U2Ni12P7 (space group P-6), Hf substituting for U (18-fold site), 1 in 4 by PBEsol (remark: doubtful) -> near-Fermi-level density of states (DOS, window half-width ≈ 0.4 eV) 0.906 states/eV per atom, total spin moment per cell 5.44 μ_B, maximum site-projected spin moment 1.565 μ_B
Ti₂AlC MAX phase, Sn_{Ti}, site fraction 1/16 by LDA -> near-Fermi-level density of states (DOS, window half-width ≈ 0.4 eV) 0.396 states/eV per atom